We ran r2SCAN on germanium at the coincidence-lattice interface of rhodium (111) with the titanium-terminated (111) face of TiN (substitution at the most compressed Rh site, coverage one solute per 1.00 nm², 16 and 13 surface cells matched, relative rotation 13.9°, TiN strained -0.4% and -0.4%) (remark: not checked against measurements; an idealized interface, with no sites tried inside the TiN) and found that its energy change on moving the solute from a substitutional site in bulk Rh to the segregation site is 0.03 eV.
When Al at the Rh(111)/N-terminated wurtzite AlN(000-1) coincidence interface (solute coverage 1 atom per 0.75 nm², 4:3 coincidence cell, 30° rotation, AlN strained -0.1% and -0.1%) is calculated with PBEsol (remark: not checked against measurements; an idealized interface, with no sites tried inside the AlN), the impurity segregation energy from substitutional solution in bulk rhodium, energetically most favourable site (negative if bound) is -0.31 eV.
We ran RPBE on Ru at the coincidence interface of Rh(111) with Ti(0001) (one solute atom per 1.00 nm², matched at 16:13 surface cells, rotated by 13.9°, Ti strained by 1.6% and 1.6%) (remark: not checked against measurements; an idealized interface, with no sites tried inside the Ti; a lower structure may exist) and found that its impurity segregation energy from substitutional solution in bulk rhodium, energetically most favourable site (negative if bound) is 0.11 eV.
When Zn solute atom in the Σ9 (114)/[1-10] symmetric tilt GB of face-centred cubic Rh (1.23 nm² per solute atom) is calculated with PBEsol (remark: the same calculation in r2SCAN missed its lab check), the impurity segregation energy from substitutional solution in bulk rhodium, energetically most favourable site (negative if bound) is -0.28 eV.
We ran RPBE on interfacial Ni in the Rh(111)/SiO2(0001) coincidence interface (crystalline SiO2, α-quartz structure, O-terminated) (solute coverage 1 atom per 0.81 nm², 13:4 coincidence cell, 13.9° rotation, SiO2 strained -1.5% and -1.5%) (remark: not checked against measurements; an idealized interface, with no sites tried inside the SiO2) and found that its impurity segregation energy from substitutional solution in bulk rhodium, energetically most favourable site (negative if bound) is -0.86 eV.